DFT results

With DFT-r2SCAN, we obtain for substitutional Zr on the Al site neighboring substitutional Ge on the Al site in alpha-Al2O3 (space group R-3c, #167) (charge 0, atom: Ge with 3 O at 1.87 Å, part of the defect) a Bader charge of Ge (ground state) of 1.48 e.

With DFT-r2SCAN, we obtain for substitutional Ag on the Ge site in argutite (GeO2) (charge +1, atom: Ge with 6 O at 1.86 to 1.90 Å, 3.5 Å from the defect) a Bader charge of Ge (ground state) of 2.59 e and a change in the Bader charge of Ge (from the perfect crystal) of 0.01 e.

Calculations on S on a lattice site neighboring As on a lattice site in Ge-I (at the measured lattice, charge +1) with DFT-r2SCAN yield a Bader charge of Ge (mean over 3 atoms 2.9 Å from the defect's centre) of 0.27 e, a Bader charge of Ge (mean over 3 atoms 3.4 Å from the defect's centre) of 0.11 e, a Bader charge of Ge (mean over 5 atoms 4.0 Å from the defect's centre) of 0.00 e, a Bader charge of Ge (mean over 5 atoms 4.3 Å from the defect's centre) of 0.01 e and a Bader charge of Ge (mean over 3 atoms 4.8 Å from the defect's centre) of 0.02 e.

With r2SCAN on r2SCAN+rVV10 geometries, we obtain for a surface Ge atom (bonded to Si and 2 Ge, and to Hf of the adsorbate; 0.2 Å below the adsorbate-free surface's top heavy atom) beside intact adsorbed HfCp(NMe2)3 on bare Si0.5Ge0.5(100), with buckled dimers (p(2×2)) (coverage 0.82 per nm²) (remark: one random arrangement of the alloy; partly dissociated, with a bond stretched by over 18%; at best metastable, as a reacted form is lower) a Bader charge of Ge (ground state) of -0.17 e and a Bader charge of Ge (with the core hole, counting its charge) of -0.48 e.

Calculations on Ge interstitial in a-In2O3 (charge +4, mean over cells' lowest sites) with DFT-r2SCAN (remark: a learned potential made the glass) yield a Bader charge of Ge of 2.45 e and a net spin moment of 0.0 μB.

Calculations on Ge on Si's site in NbSi2 (space group P6222) with DFT-r2SCAN yield a Bader charge of Ge of -0.50 e, a magnetic moment of Ge of 0 μB, a relaxation volume of 2.3 Å³, a shortest Ge-Si distance of 2.60 Å and a shortest Ge-Nb distance of 2.63 Å.